Simulation summary

According to r²SCAN+rVV10, Ce3MnBi5 intermetallic (space group P63/mcm) has a barycentre of the filled part of the Bi 6s band referenced to the Fermi energy of -10.76 eV, a per-atom electron population of the occupied Bi(6p) states of 3.5 and a barycentre of the filled part of the Bi 6p band referenced to the Fermi energy of -2.34 eV.